DFT results

Task: estimate the GGA-PBEsol result for CdZn5STe5 [Cm] (remark: doubtful).
Answer: mean electronic relative permittivity 8.546 and long-wavelength refractive index (mean over directions) 2.923

Task: estimate the r2SCAN+D3(BJ)-ATM result for Mg2SnGeN4 [Pc].
Answer: mean electronic relative permittivity 5.053 and long-wavelength refractive index (mean over directions) 2.248

Task: estimate the r²SCAN result for Ba3SrSbBr5 [Imm2].
Answer: mean electronic relative permittivity 3.866 and long-wavelength refractive index (mean over directions) 1.966

Task: estimate the GGA-PBEsol result for Tl4H2SeSBr2 [Pm].
Answer: mean electronic relative permittivity 7.485 and long-wavelength refractive index (mean over directions) 2.736

Task: estimate the r2SCAN+D3(BJ) result for Sr2ZnTe2F2 [P-4m2] (+2.4% biaxial strain in the (100) plane).
Answer: mean electronic relative permittivity 5.128 and long-wavelength refractive index (mean over directions) 2.264

Q: What does GAM give for CsScCdI6 [P312]?
A: The mean electronic relative permittivity is 3.828, the long-wavelength refractive index (mean over directions) is 1.956 and the birefringence (extraordinary less ordinary index) is -0.268.

Q: What does BLYP give for CsKGaCl5 [Imm2]?
A: The mean electronic relative permittivity is 2.324 and the long-wavelength refractive index (mean over directions) is 1.524.

Task: estimate the GGA-PBEsol result for Ca3PbS4 [P4/mmm] (remark: doubtful).
Answer: mean electronic relative permittivity 7.873 and long-wavelength refractive index (mean over directions) 2.806

Task: estimate the r2SCAN+D3(BJ) result for Y6MoO12 [R-3] (-3% uniaxial strain along [11-20]).
Answer: mean electronic relative permittivity 4.461 and long-wavelength refractive index (mean over directions) 2.112

Task: estimate the r²SCAN result for BAl3P3As [P3m1] (remark: doubtful).
Answer: mean electronic relative permittivity 8.386 and long-wavelength refractive index (mean over directions) 2.896

Task: estimate the r2SCAN+D4 result for Rb2K3AuO2Te [Pmm2] (on the lattice of Rb2K3AgO2Te).
Answer: mean electronic relative permittivity 3.169 and long-wavelength refractive index (mean over directions) 1.780

Q: What does r²SCAN give for ScZn2SbS3O3 [P1]?
A: The mean electronic relative permittivity is 6.382 and the long-wavelength refractive index (mean over directions) is 2.526.

Q: What does GGA-PBEsol give for Al5P2Sb3 [C2] (remark: doubtful)?
A: The mean electronic relative permittivity is 10.86 and the long-wavelength refractive index (mean over directions) is 3.295.

Task: estimate the AM05 result for CaSnSeO6 [P312].
Answer: mean electronic relative permittivity 3.632, long-wavelength refractive index (mean over directions) 1.906 and birefringence (extraordinary less ordinary index) -0.195

Q: What does GGA-PBEsol give for Na2YSbTe4 [P2/m] (remark: doubtful)?
A: The mean electronic relative permittivity is 11.02 and the long-wavelength refractive index (mean over directions) is 3.319.

Q: What does r2SCAN+D4 give for Mg2GaBiO6 [R3] (-4.5% biaxial strain in the (10-10) plane, other dimensions held)?
A: The mean electronic relative permittivity is 4.320 and the long-wavelength refractive index (mean over directions) is 2.078.

Task: estimate the GGA-PBEsol result for Ba2BiSbO6 [R-3].
Answer: mean electronic relative permittivity 5.517, long-wavelength refractive index (mean over directions) 2.349 and birefringence (extraordinary less ordinary index) -0.053

Task: estimate the r²SCAN result for Cs3Ag2I [P4/mmm] (remark: doubtful).
Answer: mean electronic relative permittivity 5.481 and long-wavelength refractive index (mean over directions) 2.341

Task: estimate the GGA-PBEsol result for AuCNS [Pnnm] (remark: doubtful).
Answer: mean electronic relative permittivity 5.832 and long-wavelength refractive index (mean over directions) 2.415

Task: estimate the GGA-PBEsol result for Pb3ZnSe4 [I-42m] (remark: doubtful).
Answer: mean electronic relative permittivity 8.787 and long-wavelength refractive index (mean over directions) 2.964

Task: estimate the GGA-PBEsol result for BaSrO4 [Cmmm].
Answer: mean electronic relative permittivity 3.530 and long-wavelength refractive index (mean over directions) 1.879

In the lab, unstrained AgAlSe2 (chalcopyrite, I-42d) shows a refractive index of 2.47.
Q: What does EV93 give for AgAlSe2 [P3m1] (on the lattice of AgAlS2)?
A: The mean electronic relative permittivity is 8.905, the long-wavelength refractive index (mean over directions) is 2.984 and the birefringence (extraordinary less ordinary index) is 0.100.

Task: estimate the GGA-PBEsol result for CuCdAlS3 [Cm] (remark: doubtful).
Answer: mean electronic relative permittivity 7.120 and long-wavelength refractive index (mean over directions) 2.668

Q: What does GGA-PBEsol give for Ca2SnSe2S [Imm2] (remark: doubtful)?
A: The mean electronic relative permittivity is 10.38 and the long-wavelength refractive index (mean over directions) is 3.221.